Simulation summary

At the TM level, Al2Ga2SnAs2Se [C2, #5] shows an energy of mixing from Ga4SnAs2Se and Al4SnAs2Se in the I-42m structure of -1.050 meV/atom.